La4N2Te2S (space group C2/m) by HSE06 hybrid DFT -> electronic part of the relative permittivity (εel) 7.23, refractive index 2.69, Δn 0.126, sub-bandgap reflectance 0.210, electronic contribution to the polarizability 38.3 Å³ per formula unit
SnSbBS₄ (space group No. 4) by r2SCAN+rVV10 -> calculated electronic band gap Eg in the nonpolar reference state 1.81 eV